DFT results

| Formula | Symmetry | Theory | Remark | Result |
|---|---|---|---|---|
| rhombohedral Ba1 I6 Sr2 | R-3m | rVV10 | - | hole mass (harmonic mean over directions) 0.666 m_e; shear modulus (Hill average) 5.98 GPa; Young's modulus (Hill average) 15.74 GPa; elastic constant C11 23.81 GPa; elastic constant C12 9.90 GPa |
| InGa2Al3P6 | P3m1 | LDA | - | hole mass (harmonic mean over directions) 0.352 m_e |
| monoclinic Ba3 O6 Pd2 Ra1 | C2 | HSE | doubtful | hole mass (harmonic mean over directions) 1.649 m_e |
| monoclinic Ca5 S6 Sr1 | C2/m | r²SCAN | - | hole mass (harmonic mean over directions) 0.531 m_e |
| rhombohedral Lu4 O9 Sr3 | R32 | r²SCAN | - | hole mass (harmonic mean over directions) 1.065 m_e |
| trigonal Al3 As2 Sb1 | P3m1 | SCAN | - | hole mass (harmonic mean over directions) 0.247 m_e |
| rhombohedral Bi1 Se3 Tl1 | R3m | r2SCAN+D3(BJ) | - | hole mass (harmonic mean over directions) 0.443 m_e |
| orthorhombic Cd1 Cs2 La2 Se6 Zn1 | Amm2 | WC | - | hole mass (harmonic mean over directions) 0.624 m_e |
| tetragonal Au1 Ba2 O4 Sc1 | P4/mmm | r²SCAN | - | hole mass (harmonic mean over directions) 0.993 m_e |
| trigonal O6 Pb1 S1 Sr1 | P312 | GGA-PBEsol | doubtful | hole mass (harmonic mean over directions) 4.332 m_e |
| rhombohedral Ba1 I6 Rb1 Sr1 Tl1 | R3 | vdW-DF2 | - | hole mass (harmonic mean over directions) 2.131 m_e |
| tetragonal In1 O8 V2 Y1 | I-4 | TASK | - | hole mass (harmonic mean over directions) 2.541 m_e |